{"formula": "Ga3ZnAg4La2", "sg": "P-4m2", "xc": "DFT (r2SCAN)", "electrons per atom (filled shells, Zn 3d)": 10, "band centre from the Fermi level (filled shells, Zn 3d) [eV]": -7.40, "electrons per atom (filled shells, Ga 4s)": 1.3, "band centre from the Fermi level (filled shells, Ga 4s) [eV]": -6.37, "electrons per atom (filled shells, Ga 4p)": 2.6, "band centre from the Fermi level (filled shells, Ga 4p) [eV]": -2.21}
{"formula": "SnCuYSe3", "sg": "P21/m", "xc": "DFT (r2SCAN)", "elastic constant (C44) [GPa]": 8.7, "elastic constant (C55) [GPa]": 26.2, "elastic constant (C66) [GPa]": 22.8, "elastic constant (C15) [GPa]": -6.6, "elastic constant (C25) [GPa]": 0.7, "elastic constant (C35) [GPa]": -2.4}
{"formula": "N3H10PO2S", "sg": "P-1", "xc": "r2SCAN+rVV10 shifted to the HSE06 gap", "onset of direct absorption at 1 per μm [eV]": 5.75, "computed onset above band gap [eV]": 0.40, "onset of direct absorption at 10 per μm [eV]": 6.73, "direct absorption at 589 nm [per μm]": 0.00, "efficiency of an ideal solar cell 0.5 μm thick by direct absorption [%]": 0.0}
{"formula": "Fe2CaB6", "sg": "Immm", "xc": "DFT (r2SCAN)", "electrons per atom (filled shells, Fe 3d)": 6.7, "band centre from the Fermi level (filled shells, Fe 3d) [eV]": -2.96, "electrons per atom (filled shells, B 2p)": 2.6, "band centre from the Fermi level (filled shells, B 2p) [eV]": -5.15}
{"formula": "Al2Ca2SrGe2", "sg": "Immm", "xc": "DFT (r2SCAN)", "states at the Fermi level per eV per atom of its element (Sr 4d)": 0.45, "states at the Fermi level per eV per atom of its element (Ca 3d)": 0.22, "states at the Fermi level per eV per atom of its element (Al 3p)": 0.20, "states at the Fermi level per eV per atom of its element (Ge 4s)": 0.001, "states at the Fermi level per eV per atom of its element (Ge 4p)": 0.15}
{"formula": "InZnF4", "sg": "P1", "xc": "DFT (r2SCAN)", "nearest neighbours (Zn–F) [Å]": 1.90, "nearest neighbours (In–F) [Å]": 2.10}
{"formula": "alpha-NaFeO2-type HfSrN2", "sg": "R-3m", "xc": "DFT (r2SCAN)", "mean electron effective mass [m_e]": 0.29}
{"formula": "AgO4F", "sg": "C2/m", "xc": "r2SCAN+rVV10", "mean Bader basin volume (Ag) [Å³]": 20.4, "mean Bader basin volume (O) [Å³]": 12.5, "mean Bader basin volume (F) [Å³]": 12.7}